- Pb$_{3}$CdS$_{2}$Se$_{2}$ (No. 160): PET-OMat-S (machine-learned potential) lowest optical phonon at the zone centre (negative if imaginary) 34.32 cm⁻¹